The (100) surface of KAuBr3 (space group C2/m) (10.8 Å film) was studied in PBEsol, where its CBM depth below vacuum equals 4.86 eV.
The (100) face of monoclinic CaTl2I4 (space group #12) (6.5 Å thick film) was studied in optB88-vdW, where its CBM depth below vacuum equals 3.20 eV.
Within PBEsol, the (001) face of alpha-gadolinium(III) sulfide (22.6 Å thick film) is found to have a CBM depth below vacuum of 3.68 eV.
Within HSE06+D3, an atomically thin sheet of monoclinic GeSbSe (space group #12) (1-layer) is found to have a CBM depth below vacuum of 4.04 eV.
An atomically thin sheet of InGeS3 was studied in r2SCAN, where its CBM depth below vacuum equals 4.46 eV.
Within r²SCAN+D3(BJ)-ATM, the (100) surface of In2Al3P3As2 (space group Imm2) (8.1 Å film) is found to have a CBM depth below vacuum of 4.06 eV.
Within LDA, a slab cut parallel to the (100) plane of Ba2MgF6 (with a thickness of about 8 Å, orientation given in the ordered crystal's own axes) is found to have a CBM depth below vacuum of 0.59 eV.
The (100) face of tetragonal MgCd4S5 (space group #119) (6.2 Å thick film) was studied in mBEEF, where its CBM depth below vacuum equals 3.86 eV.
Within LDA, the (11-20) face of trigonal MgZn3Te4 (space group #156) (10.8 Å thick film) is found to have a CBM depth below vacuum of 3.58 eV.
Within HSE06, a (111) film of K2VBr6 (about 12 Å thick (on the ordered crystal's own axes)) (remark: doubtful) is found to have a CBM depth below vacuum of 5.13 eV.
The (110) face of cubic RbBaHgBi (space group #216) (11.9 Å thick film) was studied in HSE03, where its CBM depth below vacuum equals 1.95 eV.
Within SG4, the (010) surface of Lu2S2Te (space group Immm) (7.8 Å film) is found to have a CBM depth below vacuum of 3.42 eV.
Within HSE06, the (100) face of tetragonal KLiCrO4 (space group #82) (5.5 Å thick film) is found to have a CBM depth below vacuum of 2.03 eV.
The (010) face of orthorhombic MnSbS2Cl (space group #62) (3.8 Å thick film) was studied in PBEsol (remark: not the ground state), where its CBM depth below vacuum equals 4.32 eV.
Within HSE06, the (11-20) face of trigonal MgZn3SSe3 (space group #156) (4.0 Å thick film) is found to have a CBM depth below vacuum of 2.94 eV.
Within rev-vdW-DF2, an atomically thin sheet of triclinic NbSe2Cl2 (space group #2) (thickness of 2 layers) is found to have a CBM depth below vacuum of 4.25 eV.
Within HSE06, the (110) face of orthorhombic CdHg2Se2Te (space group #36) (6.6 Å thick film) is found to have a CBM depth below vacuum of 3.95 eV.
The (10-10) face of trigonal Rb2NaIrBr6 (space group #164) (6.4 Å thick film) was studied in PBEsol, where its CBM depth below vacuum equals 2.98 eV.
The (010) surface of Cu2ZnSiO4 (space group C2/m) (4.2 Å film) was studied in r2SCAN, where its CBM depth below vacuum equals 4.27 eV.
Within r2SCAN, a slab cut parallel to the (010) plane of Ba3In2Bi4 (~7 Å thick, indexed on the ordered crystal's axes, outermost In replaced by Ga) is found to have a CBM depth below vacuum of 3.02 eV.
The (100) face of tetragonal CaAg2SnS4 (space group #121) (6.1 Å thick film) was studied in r²SCAN+D3(BJ)-ATM, where its CBM depth below vacuum equals 3.60 eV.
The (100) face of tetragonal CsNaTe (space group #129) (10.5 Å thick film) was studied in MVS, where its CBM depth below vacuum equals 0.89 eV.
The (100) surface of Cs2HgSnTe4 (space group I-42m) (13.5 Å film) was studied in r2SCAN, where its CBM depth below vacuum equals 3.96 eV.
The (100) face of tetragonal InAl4Sb5 (space group #82) (9.8 Å thick film) was studied in PBEsol, where its CBM depth below vacuum equals 4.18 eV.